Calculated properties

| Crystal | Space group | System | Functional | Remark | Result |
|---|---|---|---|---|---|
| AsFeO4 | Imma, No. 74 | - | r2SCAN+U | - | bulk-to-shear modulus ratio 1.81; longitudinal acoustic velocity 6.38 km s⁻¹; sound velocity vT (shear mode) 3.60 km s⁻¹; average speed of sound 4.00 km s⁻¹; Debye temperature (ΘD) 502 K; minimum lattice contribution to the thermal conductivity 1.3 W m⁻¹ K⁻¹ |
| DyFO4S | Pnma, No. 62 | - | r2SCAN meta-GGA | 4f levels left out | E_above_hull 0.0 meV/atom; ρ_calc 5.03 g/cm³ |
| DyFe4Si2 | Pnnm, No. 58 | - | r2SCAN meta-GGA | - | Dy 5d projected DOS at the Fermi level (states/eV per Dy atom) 0.42; Fe 3d projected DOS at the Fermi level (states/eV per Fe atom) 0.42; Si 3p projected DOS at the Fermi level (states/eV per Si atom) 0.28 |
| Co2NbO24P6Ti3 | R3, No. 146 | - | r2SCAN+U | - | mh* (∥ c) 13 mₑ |
| Zn4MnS5 | Cm | - | r2SCAN meta-GGA | - | K0 75 GPa |
| O6RhSr3Y | R-3c, No. 167 | - | HSE06 hybrid DFT | - | calculated smallest direct gap 4.16 eV; bandgap calculated with spin–orbit coupling (SOC) 4.07 eV |
| Fe6V7 | R-3m, No. 166 | - | r2SCAN meta-GGA | - | V/N 12.3 Å³ per atom |
| F2O5Pa2Rb2 | I4/mmm, No. 139 | - | r2SCAN meta-GGA | - | V/N 19.5 Å³ per atom |
| BaSe4ThTl2 | P2/m, No. 10 | - | r2SCAN+rVV10 | - | calculated smallest direct gap 1.62 eV; bandgap calculated with spin–orbit coupling (SOC) 1.36 eV |
| K2Bi2Al2O7 | P-3m1 | - | r2SCAN meta-GGA | - | electron effective mass 0.70 mₑ |
| Bi3S6Sm | P2_1/m, No. 11 | - | r2SCAN+rVV10 shifted to the HSE06 gap | 4f levels left out | calculated absorption onset energy minus bandgap 0.30 eV; direct absorption onset at α = 10 μm⁻¹ 2.70 eV; direct-transition absorption coefficient α(589 nm) 0.38 per μm; theoretical maximum power conversion efficiency of a 0.5 μm thick solar cell from direct absorption 16.1 % |
| AgPd4Pt2 | R-3m, No. 166 | - | r2SCAN meta-GGA | - | absolute value of the spin moment μS at the Pd site (SOC included) 0.21 μB; absolute value of the spin moment μS at the Pt site (SOC included) 0.19 μB; total spin magnetic moment with spin-orbit coupling 1.16 μB per formula unit |
| Li2MgS4Si | Pmn2_1, No. 31 | - | r2SCAN shifted to the HSE06 gap | - | direct absorption onset at α = 1 μm⁻¹ 4.92 eV; calculated absorption onset energy minus bandgap 0.43 eV; direct absorption onset at α = 10 μm⁻¹ 5.54 eV; direct-transition absorption coefficient α(589 nm) 0.00 per μm; theoretical maximum power conversion efficiency of a 0.5 μm thick solar cell from direct absorption 0.0 % |
| TiTa3Ga2C2 | P3m1 | - | r2SCAN meta-GGA | - | mean Bader charge on titanium atoms 1.51 e; mean Bader charge on tantalum atoms 1.33 e; mean Bader charge on gallium atoms -0.73 e; mean Bader charge on carbon atoms -2.01 e |
| Na3IrCl7 | Cm | 193Ir Mössbauer spectrum | r2SCAN+rVV10 | - | isomer shift (IS) at the Ir site relative to Ir metal -1.11 mm/s |
| Sr2Pd6Sn | C2/m | - | r2SCAN meta-GGA | metallic, and in good metals electrons carry most of the heat | bulk-to-shear modulus ratio 2.97; longitudinal acoustic velocity 4.05 km s⁻¹; sound velocity vT (shear mode) 1.95 km s⁻¹; average speed of sound 2.19 km s⁻¹; Debye temperature (ΘD) 240 K; minimum lattice contribution to the thermal conductivity 0.60 W m⁻¹ K⁻¹ |